Calculations on an O atom (bonded to 1 Ga and 3 Zn; 2.65 Å from the defect) at interstitial H (charge -1; as H on metal; nearest metals Zn at 1.8 Å, In at 1.9 Å, Ga at 2.6 Å, Zn at 2.7 Å and Ga at 3.4 Å) in a-InGaZnO₄ at a low density of 5.53 g/cm³ with HSE06 on r2SCAN geometries (remark: such values missed their lab check; a learned potential made the glass; usually not the lowest form at this charge; the sign means little, as η is near 1) yield a nuclear quadrupole coupling constant C_Q of ¹⁷O of 1.59 MHz.